First-principles data

formula; symmetry; method; result
Ti2CdC MAX phase; -; r2SCAN; "rms displacement along one axis at 0 K (Ti) 0.039 Å; rms displacement along one axis at 0 K (Cd) 0.041 Å; rms displacement along one axis at 0 K (C) 0.052 Å"
tetragonal YScO2S; P4mm; r2SCAN; "rms displacement along one axis at 0 K (Y) 0.037 Å; rms displacement along one axis at 0 K (Sc) 0.040 Å; rms displacement along one axis at 0 K (O) 0.054 Å; rms displacement along one axis at 0 K (S) 0.055 Å"
heidornite (Na2Ca3B5O8(SO4)2(OH)2Cl); -; r2SCAN; rms displacement along one axis at 0 K (O) 0.060 Å
Ba2Fe2O5; Imma; r2SCAN+U; "rms displacement along one axis at 0 K (Ba) 0.035 Å; rms displacement along one axis at 0 K (Fe) 0.041 Å; rms displacement along one axis at 0 K (O) 0.062 Å"
calcite-type AlBO3; R-3c; r2SCAN; "rms displacement along one axis at 0 K (Al) 0.042 Å; rms displacement along one axis at 0 K (B) 0.048 Å; rms displacement along one axis at 0 K (O) 0.048 Å"
Tl2SnO3; Pnma; r2SCAN; "rms displacement along one axis at 0 K (Tl) 0.041 Å; rms displacement along one axis at 0 K (Sn) 0.032 Å; rms displacement along one axis at 0 K (O) 0.058 Å"
BaAl2SnS6; C2/c; r2SCAN+rVV10; "rms displacement along one axis at 0 K (Ba) 0.041 Å; rms displacement along one axis at 0 K (Al) 0.052 Å; rms displacement along one axis at 0 K (Sn) 0.041 Å; rms displacement along one axis at 0 K (S) 0.054 Å"
rhombohedral MgZrN2; R-3m; r2SCAN; "rms displacement along one axis at 0 K (Mg) 0.052 Å; rms displacement along one axis at 0 K (Zr) 0.032 Å; rms displacement along one axis at 0 K (N) 0.052 Å"
orthorhombic Be4Si2O7(OH)2; Cmc2_1; r2SCAN; "rms displacement along one axis at 0 K (Be) 0.058 Å; rms displacement along one axis at 0 K (H) 0.139 Å; rms displacement along one axis at 0 K (Si) 0.039 Å; rms displacement along one axis at 0 K (O) 0.054 Å"
scheelite-type NaIO4; -; r2SCAN; "rms displacement along one axis at 0 K (Na) 0.074 Å; rms displacement along one axis at 0 K (I) 0.038 Å; rms displacement along one axis at 0 K (O) 0.065 Å"
CoF2; Fm-3m; r2SCAN+U; "rms displacement along one axis at 0 K (Co) 0.041 Å; rms displacement along one axis at 0 K (F) 0.060 Å"
orthorhombic TbB3O6; Pbcn; r2SCAN; "rms displacement along one axis at 0 K (Tb) 0.031 Å; rms displacement along one axis at 0 K (B) 0.050 Å; rms displacement along one axis at 0 K (O) 0.055 Å"